Calculated properties

At the DD-PBE0 on HSE06 geometries level, the complex formed by calcium substituting for gallium and indium substituting for gallium in wurtzite GaN (charge 0, spin 1/2, about C1 symmetry, nucleus: Ga with 4 N at 1.92 to 1.95 Å, 1.95 Å from the atom with the most spin) (remark: the isotropic part lacks core polarization) shows an A_iso(⁶⁹Ga) of -92.0 MHz and a dipolar hyperfine coupling T(⁶⁹Ga) (A∥ = A_iso + 2T) of 1.67 MHz.

According to DD-PBE0 on HSE06 geometries, tungsten substituting for gallium in β-Ga2O3 in #12 (charge 0, spin 3/2, on the Ga site with 6 O at a mean 2.00 Å, about Cs symmetry, nucleus: Ga with 4 O at 1.82 to 1.86 Å, 3.4 Å from the atom with the most spin, mean of 2 alike) (remark: the isotropic part lacks core polarization) has an A_iso(⁶⁹Ga) of 25.1 MHz and a dipolar hyperfine coupling T(⁶⁹Ga) (A∥ = A_iso + 2T) of 0.96 MHz.